PBEsol on r2SCAN geometries gives a Ta$_\text{Si}$ center in TiSi$_2$ (titanium disilicide) (space group Cmcm) (the lowest of the inequivalent sites, rich limits set by the pure elements or spontaneous vacancies, ignoring other compounds) (remark: not checked against measurements) a heat of solution of bulk tantalum at the Ti-rich limit of 0.40 eV and a heat of solution of bulk tantalum at the Si-rich limit of 1.41 eV.
optB86b-vdW on r2SCAN geometries gives a Ca$_\text{Mo}$ center in MoSi$_2$ (molybdenum disilicide) (space group I4/mmm) (rich limits set by the pure elements or spontaneous vacancies, ignoring other compounds) (remark: not checked against measurements; may not be converged with the cell's size) a heat of solution of bulk calcium at the Mo-rich limit of 4.04 eV and a heat of solution of bulk calcium at the Si-rich limit of 2.66 eV.
r²SCAN gives C trapped at a vacancy of Ta in Ta$_4$N$_5$ (space group I4/m) (C next to 1 N, host N displaced off the lattice sites, including the vacancy's formation, C taken from CH4 with release of H2, removed Ta referred to the pure element) (remark: not checked against measurements; a site further from the vacancy may bind it more) a solution energy E$_{sol}$ excluding zero-point energy of 6.31 eV and a zero-point-corrected energy of solution ΔE$_{sol}$ of 5.79 eV.
PBEsol on r2SCAN geometries gives an In$_\text{Si}$ center in CoSi$_2$ (cobalt disilicide) (space group Fm$\bar{3}$m) (remark: not checked against measurements; may not be converged with the cell's size) a heat of solution of indium (references: bulk In and bulk Si) of 2.21 eV.
optB86b-vdW on r2SCAN geometries predicts that a Ga$_\text{Ta}$ center in TaN (tantalum nitride) (space group P$\bar{6}$m2) (rich limits set by the pure elements or spontaneous vacancies, ignoring other compounds) (remark: not checked against measurements) has a heat of solution of bulk gallium at the Ta-rich limit of 4.03 eV and a heat of solution of bulk gallium at the N-rich limit of 1.36 eV.
PBEsol on r2SCAN geometries gives an extra Mg atom in amorphous Ru80P20 (relaxed from the largest voids, mean over sites) (remark: not checked against measurements; a learned potential made the glass) an incorporation energy with respect to bulk Mg of 0.51 eV.
optB86b-vdW on r2SCAN geometries predicts that an Ag$_\text{i}$ center in Ta (tantalum) (space group P4$_2$/mnm) (remark: not checked against measurements) has an E$_{sol}$(Ag) vs. bulk Ag of 4.21 eV.
r2SCAN on r2SCAN+rVV10 geometries predicts that one He atom in amorphous Na2Si2O5 (at one cell's lowest site, centred 2.71 Å from the nearest atom of the undisturbed glass, closest contact He to Na 2.72 Å) (remark: not checked against measurements; a learned potential made the glass) has a dissolution energy (referenced to the free gas, negative if favorable) of 0.01 eV.
optB86b-vdW on r2SCAN geometries predicts that a Mg$_\text{i}$ center in Ta$_5$N$_6$ (space group P6$_3$/mcm) (remark: not checked against measurements) has an E$_{sol}$(Mg) vs. bulk Mg of -0.37 eV.
PBEsol on rescaled r2SCAN geometries predicts that F trapped at a vacancy of Si in Ti$_5$Si$_3$ (pentatitanium trisilicide) (space group P6$_3$/mcm) (F next to 3 Ti, including the vacancy's formation, F taken from HF with release of H2, removed Si referred to the pure element) (remark: not checked against measurements) has a solution energy E$_{sol}$ excluding zero-point energy of 2.84 eV and a dissolution energy with r2SCAN zero-point correction of 2.78 eV.
r²SCAN gives Rh_i in amorphous SrTiO$_3$ (charge +3, Fermi level at mid-gap, mean over cells' lowest sites) (remark: not checked against measurements; a learned potential made the glass) an incorporation energy with respect to bulk Rh of 2.12 eV and a solution energy with a gas-phase Rh atom as reference of -3.29 eV.
optB86b-vdW on r2SCAN geometries predicts that a Na$_\text{Al}$ center in RhAl (rhodium aluminide) (space group Pm$\bar{3}$m) (remark: not checked against measurements) has a heat of solution of sodium (references: bulk Na and bulk Al) of 2.18 eV.
PBEsol on rescaled r2SCAN geometries predicts that O trapped at a vacancy of C in ZrC (zirconium carbide) (space group Fm$\bar{3}$m) (O next to 6 Zr, including the vacancy's formation, O taken from O2 gas, removed C referred to the pure element) (remark: not checked against measurements) has a solution energy E$_{sol}$ excluding zero-point energy of -4.56 eV and a dissolution energy with r2SCAN zero-point correction of -4.54 eV.
r2SCAN+rVV10 predicts that one N2 molecule in Sc$_2$O$_3$ (amorphous) (at one cell's lowest site, centred 2.19 Å from the nearest atom of the undisturbed glass, closest contact N to O 2.36 Å) (remark: not checked against measurements; a learned potential made the glass; bonds of the glass change; for the intact gas, which may also react with the glass) has a dissolution energy (referenced to the free gas, negative if favorable) of 0.99 eV and a zero-point energy correction to the solution energy of 0.07 eV.
r²SCAN predicts that a Sn$_\text{Nb}$ center in NbC (niobium carbide) (space group Fm$\bar{3}$m) (rich limits set by the pure elements or spontaneous vacancies, ignoring other compounds) (remark: not checked against measurements) has a heat of solution of bulk tin at the Nb-rich limit of 4.09 eV and a heat of solution of bulk tin at the C-rich limit of 4.02 eV.
optB86b-vdW on r2SCAN geometries predicts that a Sc$_\text{W}$ center in W$_2$C (ditungsten carbide) (space group P$\bar{3}$1m) (remark: not checked against measurements) has a heat of solution of scandium (references: bulk Sc and bulk W) of -1.56 eV.